compound; symmetry; functional; calculated energy gap [eV]
intermetallic FeCo3; P-3m1, #164; HSE06; 0.0